First-principles data

r²SCAN gives La2RhGa7 [P-4m2] an electrons per atom (filled shells, La 5d) of 2.1, a band centre from the Fermi level (filled shells, La 5d) of -2.52 eV, an electrons per atom (filled shells, La 4f) of 0.2, a band centre from the Fermi level (filled shells, La 4f) of -1.63 eV, an electrons per atom (filled shells, Rh 4d) of 8.4 and a band centre from the Fermi level (filled shells, Rh 4d) of -2.14 eV.

r²SCAN gives ZnPdO3 [R-3] an electrons per atom (filled shells, Zn 3d) of 9.9, a band centre from the valence band top (filled shells, Zn 3d) of -4.80 eV, an electrons per atom (filled shells, Pd 4d) of 7.9, a band centre from the valence band top (filled shells, Pd 4d) of -3.77 eV, an electrons per atom (filled shells, O 2p) of 5.0 and a band centre from the valence band top (filled shells, O 2p) of -3.36 eV.

r²SCAN+rVV10 predicts that SrMg2Sb2 [P-3m1] has an electrons per atom (filled shells, Sb 5s) of 1.8, a band centre from the valence band top (filled shells, Sb 5s) of -8.77 eV, an electrons per atom (filled shells, Sb 5p) of 5.0 and a band centre from the valence band top (filled shells, Sb 5p) of -1.82 eV.

r²SCAN+rVV10 gives CsKGa2I8 [R-3] an electrons per atom (filled shells, Cs 5p) of 6.0, a band centre from the valence band top (filled shells, Cs 5p) of -7.20 eV, an electrons per atom (filled shells, K 3p) of 6.0, a band centre from the valence band top (filled shells, K 3p) of -12.80 eV, an electrons per atom (filled shells, Ga 4s) of 1.1 and a band centre from the valence band top (filled shells, Ga 4s) of -6.62 eV.